First-principles data

[DFT (PBE)] MoCrN₂ (P3m1, no. 156): net magnetic moment μ = 0.42 μB/atom
[DFT (PBEsol)] NiCoPd₂ (P3m1, no. 156), in the unit cell of Fe₂CoNi: net magnetic moment μ = 0.75 μB/atom
[optB88-vdW] VFeS₂Se₂ (P6̄m2, no. 187): net magnetic moment μ = 0.34 μB/atom
[r2SCAN meta-GGA] Al₂Co₃Ru₃ (P6̄m2, no. 187): net magnetic moment μ = 0.92 μB/atom
[AM05] FeScO3 (R32): net magnetic moment μ = 0.00 μB/atom
[r²SCANh] NaMnAs (P4/nmm), +6.75% shear strain between [110] and [001]: net magnetic moment μ = 0.00 μB/atom
[r2SCAN meta-GGA] Ni₅CoFe₂ (Pmmm, no. 47): net magnetic moment μ = 1.41 μB/atom
[revPBE] FePtNi6 (Pmm2): net magnetic moment μ = 0.87 μB/atom
[DFT (PBE)] V₅ScSi₅ (C2/m, no. 12): net magnetic moment μ = 0.00 μB/atom
[DFT (PBEsol)] FeYO₃ (P6₃/mmc, no. 194), (0001) biaxial strain, ε∥ = +4.5%, ε⊥ = 0 (remark: not the ground state): net magnetic moment μ = 0.88 μB/atom
[DFT (PBEsol)] Ni₃PdCo₂ (P3m1, no. 156), (0001) plane strained biaxially by -4.5%: net magnetic moment μ = 0.91 μB/atom
[DFT (PBE)] Ni (Im-3m): net magnetic moment μ = 0.52 μB/atom [observed: Ni (bcc, Im-3m): saturation moment per atom 0.52 μB (film, grown on GaAs(100), thickness up to 3.5 nm)]
[DFT-LDA] Tl₂MoKF₆ (Fm3̄m, no. 225): net magnetic moment μ = 0.30 μB/atom
[optB86b-vdW] Ba2MnHgS4 (P4/mmm): net magnetic moment μ = 0.53 μB/atom
[DFT (PBEsol)] Co₆FeMn (P4/mmm, no. 123), (110) plane strained biaxially by -0.8% (remark: doubtful): net magnetic moment μ = 0.90 μB/atom
[DFT (PBEsol)] NiFe₃Si (P2₁3, no. 198): net magnetic moment μ = 1.30 μB/atom